Calculated properties

At the HSE06 level, ZnAl2As2Te (space group Cc) shows a N$_v$*K* for holes (HSE06) of 1.3, a HSE06 hole effective mass along the lightest direction of 0.35 mₑ, a HSE06 hole effective mass along the heaviest direction of 0.68 mₑ, a min[E$_{VB1}$(k) − E$_{VB2}$(k)] for the top two valence bands near the VBM (HSE06) of 0.03 eV, an assured hole Fermi surface complexity factor (HSE06) of 1.3 and an assured hole density-of-states effective mass (HSE06) of 0.60 mₑ.